DFT results

crystal	system	method	remark	⟨q$_{Bader}$⟩ before modification, lifted surface C bonded to 2 added O [e]	⟨q$_{Bader}$⟩ after modification, lifted surface C bonded to 2 added O [e]
initially bare diamond(100), with symmetric dimers (2×1), after adsorbing 4.0 O per nm²	1.01 nm² cell	r2SCAN+rVV10	a rebuilt layer, which a real surface needn't reach; its electronic state is in doubt; r2SCAN+rVV10's magnetism here may be an artefact	-0.04	1.66